Calculated properties

shorted W(110)/t-Hf$_{0.5}$Zr$_{0.5}$O$_{2}$(100) (P42/nmc)/W(110) capacitor, 8 cation planes thick, ordered alloy, clamped to the polar phase's lattice, pseudocubic indices, fourfold axis in the plane along the polar phase's long axis, bcc W strained to fit the film, abrupt single-domain model, at the narrower of its two interfaces by r2SCAN+rVV10 (remark: not checked against measurements) → number of contacts from film O to electrode W, normalized by interface area 16.4 per nm², min. contact length (film O to electrode W) 2.08 angstrom, average O(film)–W(electrode) bond length 2.17 angstrom, number of contacts from film Zr to electrode W, normalized by interface area 15.1 per nm², min. contact length (film Zr to electrode W) 2.91 angstrom, average Zr(film)–W(electrode) bond length 3.36 angstrom